Compound, Space group, System, Method, Remark, Magnetic moment [μB/atom]
MnFePt2, P4/mmm, on the lattice of MnFeNi2, DFT (PBEsol), -, 1.2
PbVO3, P4mm, spins alternating (100) planes, DFT (PBE), -, 0.0
Cr3Se4, C2/m, same cell size and shape as Cr3Te4, DFT (PBE), -, 1.4
Mn2NAs, P-6m2, -, RPBE, -, 0.9
Ca5Mn4CO13, Pm, -, PBE+U, -, 0.7
HfMnGe, P-62m, -, DFT (PBEsol), -, 0.7
InVCSn, P3m1, -, revTPSS, -, 0.2
CrFe4, C2/m, +3.6% [001] uniaxial strain, DFT (PBEsol), doubtful, 1.6
ordered Ba0.5Sr0.5MnO3, P-6m2, ferromagnetic order, MS2, -, 0.6
AgInV2O6, P4/mmm, under 4 GPa, DFT (PBE), doubtful, 0.1
nickel hexathiohypodiphosphate, C2/m, "(001) in-plane biaxial strain of +1.5%, no out-of-plane cell relaxation", rVV10, -, 0.0
Fe6PtNi, P4/mmm, -1% biaxial strain in the (001) plane, optB88-vdW, -, 2.1
CoO2, -, "sheet, +3.2% uniaxial strain in its plane, at right angles to a shortest lattice vector, other dimensions held", WC, -, 0.3
CuFe2Sb2O8, P-1, -, r2SCAN meta-GGA, -, 0.0
ReO3-type ferric fluoride, Pm-3m, -0.8% equibiaxial strain in (001), PBE+U, -, 1.2
murashkoite (iron(III) phosphide), -, +2% equibiaxial strain in (001), rev-vdW-DF2, not the ground state, 0.2